DFT results

In2AgLi2 (R3m) by PET-MAD-S 1.6 (machine-learned potential) -> heat of formation -0.3 eV per atom
In5GaP2As4 (Pm) by DFT (PBE) -> heat of formation -0.2 eV per atom
Zn4Cd4Se3Te5 (Pm) by r2SCAN meta-GGA -> heat of formation -0.6 eV per atom
HfSSe (P21/m) by PET-OMat-S+D3(BJ) (machine-learned potential) -> heat of formation -1.5 eV per atom
MoWS4 (C2/m) by vdW-DF-cx (remark: doubtful: it includes the strain energy of another functional's geometry) -> heat of formation -1.1 eV per atom
Mo2WC3 (P-6m2) by DFT-LDA -> heat of formation -0.2 eV per atom
NiPdIr2Si4 (Pm) by r2SCAN meta-GGA (remark: doubtful: it includes the strain energy of another functional's geometry) -> heat of formation -0.6 eV per atom
InCuBaH6 (F-43m) by DFT (PBEsol) -> heat of formation -0.1 eV per atom